DFT results

| Crystal | System | Method | Remark | Stable charge across the gap of amorphous InGaZnO4 [e] |
|---|---|---|---|---|
| near-interface Zn_Si in a-SiO2/a-InGaZnO4 (model 2) | interface 2, depth 0.9 Å into a-SiO2, 4 oxygen neighbors | r²SCAN | one site in one model; shallow levels aren't counted; includes a wider rearrangement of the stack | -2 |
| substitutional W on an Ga site near the amorphous HfO2/amorphous InGaZnO4 interface | 2.8 Å deep in a-InGaZnO4, measured from interface 1 | HISS | one site in one model; shallow levels aren't counted; includes a wider rearrangement of the stack | 3 |